Computed values

## amorphous In-Ga-O with In:Ga = 2:1, O atom (neighbours Ga at 1.86 Å (which has 4 O), Ga at 1.92 Å (4 O), Ga at 1.95 Å (5 O)), sample 1, generated by quenching, no defect introduced, smeared by 1 eV, energy axis anchored to the peak position measured for ZnO
r2SCAN with half a core hole results
remark: not checked against measurements; a learned potential made the glass
σ_peak (O K-edge absorption, 1st of 3 peaks): 1.58 Mb
maximum cross-section σ_max of O K-edge absorption peak 2 of 3: 1.13 Mb
absolute height of the 3rd of 3 oxygen K-edge absorption peaks: 0.87 Mb

## AlN (P63mc), Sc on Al's site at the threading screw (c-type) dislocation, Burgers vector [0001], line along [0001], lowest core structure found, one defect per 10.0 Å of line
r2SCAN meta-GGA results
remark: this method missed its lab check in Si
binding energy to the dislocation in charge state 0 (positive = attractive): 2.50 eV

## the third transition state in the aqueous cleavage of the Si-Ge bond of SiH(GeH3)(OH)-GeH3 (a cluster model of SiGe) by OH⁻ with N(CH3)4⁺, 3 further explicit waters, etchant at 1 mol/L, its parts already together, associative path; at this point: H transfer
B3LYP-D4/C-PCM results
length of the Si–Ge bond to the leaving group: 4.133 Å
modulus of the imaginary frequency ωi: 1419 cm-1

## W (Im-3m), Ca migration by the vacancy mechanism, on W's site, paired with a vacancy of W
optB86b-vdW on r2SCAN geometries results
remark: not checked against measurements
Em (3D): 1.88 eV
highest transition-state energy among the impurity hops, referenced to the ground-state impurity–vacancy complex: 0.40 eV
vacancy–solute binding energy, positive for attraction: 0.45 eV

## baddeleyite-type hafnium oxide, Y replacing Hf next to a H interstitial, total magnetic moment 1 μB for q = -1 and 0 μB for q = -2, metastable configuration at q = -1
HISS results
remark: one charge is never the lowest (negative U); the pair isn't bound at some charges; such values missed their lab check
vertical PL energy, conduction band electron captured by the defect at q = -1: 0.98 eV
vertical absorption energy for exciting an electron from the defect at charge -2 to the conduction band: 5.04 eV

## TaB2 (tantalum diboride) (P6/mmm), Be diffusion by exchange with a vacancy, occupying the Ta lattice site, associated with a missing Ta atom
optB86b-vdW on r2SCAN geometries results
remark: not checked against measurements
vacancy–solute binding energy, positive for attraction: 0.48 eV

## Ir(111) (clean surface), ordered monolayer of the carboxylic acid C13H26O2 (R-COOH → RCOO* + ½ H2, R = dodecyl), Γ = 3.93 molecules nm⁻², 1/cell
rev-vdW-DF2 results
remark: not checked against measurements
substrate work function before coating: 5.78 eV

## initially bare Ge(100), with buckled dimers (p(2×2)), then modified (added HBr: 0.8 per nm²), recoil ejection of GeBr from the surface, kick along the outward normal to the group GeBr as a whole, which has 3 Ge-Ge bonds to the surface and whose Ge lies 2.23 Å below the highest atom, 1.28 nm² cell at 0 K
HSE06 on r2SCAN geometries results
remark: the same calculation in r2SCAN missed its lab check on differences between elements' cohesive energies
energy required to fully detach neutral GeBr without re-optimisation of either fragment: 5.13 eV